Calculated properties

We ran vdW-DF on h-BN (P63/mmc) (-1.5% biaxial strain in the (0001) plane) and found that its mean electron mass is 0.54 electron masses.
When ordered W₀.₇₅Mo₀.₂₅O₃ (No. 25) is calculated with DFT (PBE) (remark: doubtful), the mean electron mass is 0.24 electron masses.
We ran DFT (PBEsol) on Ge1 Mg1 N2 (No. 160) (remark: doubtful: the gap is so narrow that the bands may be inverted) and found that its mean electron mass is 0.10 electron masses.
We ran DFT (r2SCAN) on I1 K1 Mg1 Ni1 O6 (No. 149) and found that its mean electron mass is 0.70 electron masses.